Calculated properties

PBEsol predicts that the HfTaSi(010) surface (Pnma) (5.4 Å slab) has a specific surface energy of 2.84 J m⁻².
PBE+D4 gives Sb_Si in Si₂CO₆ (C2) (12.5% Sb-doped) a total spin magnetic moment of the cell of 1 μ_B and a largest on-site spin moment of 0.423 μ_B.